CCdO (space group I212121), +1% (001) biaxial strain / PBEsol / lattice parameter along the a axis 3.763 angstrom / b lattice parameter 6.498 angstrom / c-axis length 8.571 angstrom / mass density 4.451 g/cm³ / average nearest-neighbor distance 1.678 angstrom / shortest C–neighbor distance in the first coordination shell 1.430 angstrom